DFT results

Compound; Symmetry; Method; Remark; Atomic volume [Å³ per atom]
Ti3NbC2N2; R-3m; GFN1-xTB (tight binding); -; 9.1
Ni2Ag3; I4/mmm; HSE06 hybrid DFT; doubtful: the cell isn't fully relaxed; 15.5